Computed values

Formula  Symmetry  System  Theory  Remark  Result
W2S3Se  Cm, no. 8  -  DFT-LDA  -  hole effective mass (harmonic mean over directions) 0.682 m_e
rhombohedral Bi2Se3  R-3m  sheet, 1 layer  PBE+D3(BJ)  -  hole effective mass (harmonic mean over directions) 0.686 m_e
Pb6S5Se  P2/m, no. 10  -  DFT (PBE)  doubtful  hole effective mass (harmonic mean over directions) 0.140 m_e
InGa3Se4  P21/m  -  PBE+D3(BJ)  -  hole effective mass (harmonic mean over directions) 0.191 m_e; polycrystalline shear modulus in the Voigt-Reuss-Hill approximation 17.28 GPa; polycrystalline Young's modulus (Hill) 43.37 GPa; Poisson's ratio from the Hill-averaged bulk and shear moduli 0.255
BeHgZn2Se2Te2  Pmm2, no. 25  -  DFT (PBE)  doubtful  hole effective mass (harmonic mean over directions) 0.542 m_e
BeGeAsP  I212121  -  PBE+D3  -  hole effective mass (harmonic mean over directions) 0.201 m_e
CaZnSnSe4  Aem2  -  DFT (PBEsol)  -  hole effective mass (harmonic mean over directions) 1.838 m_e
Cd4Se3S  P-43m  -  PBE+D4  -  hole effective mass (harmonic mean over directions) 0.175 m_e; polycrystalline shear modulus in the Voigt-Reuss-Hill approximation 14.01 GPa; polycrystalline Young's modulus (Hill) 38.50 GPa; mixing energy relative to CdSe and CdS in the F-43m structure 4.157 meV per atom; Poisson's ratio from the Hill-averaged bulk and shear moduli 0.374; polycrystalline P-wave velocity 3.625 km/s
WSeTe  P63mc, no. 186  atomically thin sheet, 1-layer  DFT-LDA  -  hole effective mass (harmonic mean over directions) 0.519 m_e
WSTe  P-3m1, no. 164  atomically thin sheet, 5 layers thick  PBE+D3(BJ)  doubtful: the gap is so narrow that the bands may be inverted  hole effective mass (harmonic mean over directions) 0.467 m_e
KNaTaNbO6  R3m, no. 160  -  DFT (PBE)  doubtful  hole effective mass (harmonic mean over directions) 1.557 m_e
K2BiSbO6  R3, no. 146  -  DFT (PBE)  doubtful  hole effective mass (harmonic mean over directions) 6.258 m_e